formula	symmetry	case	observed	method	result
antiperovskite Ca3GeN	-	-	-	PBE	mass density 3.07 g/cm³; formation energy with respect to competing phases -17 meV per atom; atomization energy per atom 3.68 eV/atom; total DOS at the Fermi energy 0.87 per eV per atom
Ti5InC4	R-3m	-	-	r2SCAN	mass density 5.53 g/cm³; formation energy with respect to competing phases 14 meV per atom; atomization energy per atom 6.54 eV/atom; total DOS at the Fermi energy 0.22 per eV per atom
ThTe3	P21/m	-	density 7.44 g/cm³ (ZrSe3 type, monoclinic, X-ray density, X-ray diffraction)	rev-vdW-DF2	mass density 7.26 g/cm³
portlandite (Ca(OH)2)	-	-	density 2.23 g/cm³ (298 K)	r2SCAN+D3	mass density 2.34 g/cm³; formation energy with respect to competing phases -41 meV per atom
Cs2MnCl4	I4/mmm, No. 139	-	-	PBE	mass density 3.34 g/cm³; formation energy with respect to competing phases 21 meV per atom; atomization energy per atom 3.26 eV/atom
CuFeCl6	P2/c, No. 13	-	-	r2SCAN+rVV10	mass density 3.00 g/cm³; atomization energy per atom 2.95 eV/atom
Co3O2F4	C2/m, No. 12	-	-	r2SCAN	mass density 4.98 g/cm³; formation energy with respect to competing phases 43 meV per atom; atomization energy per atom 4.43 eV/atom
Mn2I3Cl	C2, No. 5	-	-	r2SCAN+U	mass density 3.66 g/cm³; formation energy with respect to competing phases 51 meV per atom
InO(OH)	Pmn2_1, No. 31	-	density 6.25 g/cm³ (X-ray density)	r2SCAN	mass density 6.12 g/cm³; formation energy with respect to competing phases -3 meV per atom; atomization energy per atom 4.18 eV/atom
BiBO3	Pna21	-	-	r2SCAN+rVV10	mass density 7.54 g/cm³; formation energy with respect to competing phases 50 meV per atom; atomization energy per atom 5.47 eV/atom
RbPb2Br5	I4/mcm	-	-	r2SCAN+rVV10	mass density 5.88 g/cm³; formation energy with respect to competing phases -22 meV per atom; atomization energy per atom 3.13 eV/atom
CsKV2Cl6	P-6m2, No. 187	-	-	r2SCAN+U	mass density 3.02 g/cm³; formation energy with respect to competing phases 6 meV per atom
Cs2CoCl6	Fm-3m	-	-	r2SCAN+U+rVV10	mass density 3.54 g/cm³
NbBr5	P-1, No. 2	-	NbBr5 (phase not stated): density 4.36 g/cm³	r2SCAN+D4	mass density 4.29 g/cm³; formation energy with respect to competing phases -109 meV per atom
Li2Sr4Mg6N7	P3m1, No. 156	-	-	r2SCAN+rVV10	mass density 3.51 g/cm³; atomization energy per atom 3.73 eV/atom; total DOS at the Fermi energy 0.095 per eV per atom
K2TaBr6	I4/mmm, No. 139	-	-	r2SCAN+rVV10	mass density 4.37 g/cm³; atomization energy per atom 3.58 eV/atom
Rb4Ni3PtF12	P4/mmm, No. 123	-	-	r2SCAN+U	mass density 5.44 g/cm³; formation energy with respect to competing phases 99 meV per atom
BaAu2Pb2	I4/mmm, No. 139	without spin polarization	-	r2SCAN	mass density 10.75 g/cm³; atomization energy per atom 3.40 eV/atom; total DOS at the Fermi energy 0.40 per eV per atom
LiCrVO4	P2/m, No. 10	-	-	r2SCAN+U	mass density 4.58 g/cm³
TiGe2O6	Pbcn, No. 60	-	-	r2SCAN	mass density 5.62 g/cm³; formation energy with respect to competing phases 30 meV per atom; atomization energy per atom 5.57 eV/atom
IrW2Te4I3	P312, No. 149	-	-	r2SCAN+D4	mass density 8.02 g/cm³; formation energy with respect to competing phases 124 meV per atom
La2ZnBi4	P-4m2, No. 115	-	-	r2SCAN	mass density 9.03 g/cm³; formation energy with respect to competing phases -6 meV per atom; atomization energy per atom 3.40 eV/atom; total DOS at the Fermi energy 0.31 per eV per atom
tetragonal perovskite CsPbCl3	P4/mbm, No. 127	-	CsPbCl3 (cubic perovskite, Pm-3m): density 4.168 g/cm³ (323 K, X-ray)	r2SCAN+rVV10	mass density 4.28 g/cm³; formation energy with respect to competing phases 13 meV per atom; atomization energy per atom 3.39 eV/atom
orthorhombic La2CoO4	Cmce	-	-	r2SCAN+U+rVV10	mass density 6.91 g/cm³; formation energy with respect to competing phases 5 meV per atom
defect chalcopyrite CdAl2Te4	-	-	density 5.1 g/cm³ (defect chalcopyrite, structure assignment uncertain)	PBEsol	mass density 5.07 g/cm³
MnAl2Te4	I-42m, No. 121	-	-	r2SCANh	mass density 4.58 g/cm³
Br2O5	P2_1/c, No. 14	-	-	r2SCAN+rVV10	mass density 3.62 g/cm³; atomization energy per atom 2.14 eV/atom
TiOF2	I4122	-	TiOF2 (cubic, Pm-3m): density 3.09 g/cm³ (X-ray diffraction)	r2SCAN+U	mass density 2.49 g/cm³; formation energy with respect to competing phases 33 meV per atom
HfGa4	Cmcm	-	-	PBE	mass density 8.68 g/cm³; formation energy with respect to competing phases 73 meV per atom; atomization energy per atom 3.61 eV/atom; total DOS at the Fermi energy 0.48 per eV per atom
Rb2CaCdBr6	Fm-3m, No. 225	-	-	r2SCAN+rVV10	mass density 3.91 g/cm³; formation energy with respect to competing phases 47 meV per atom; atomization energy per atom 3.20 eV/atom
I	Immm	-	I (Cmce): density 4.95 g/cm³ (printed as specific gravity)	r2SCAN+D3	mass density 5.10 g/cm³; formation energy with respect to competing phases 89 meV per atom; total DOS at the Fermi energy 0.48 per eV per atom
KSrRuO4	P4/nmm, No. 129	-	-	r2SCAN+rVV10	mass density 4.99 g/cm³; formation energy with respect to competing phases -17 meV per atom; atomization energy per atom 4.99 eV/atom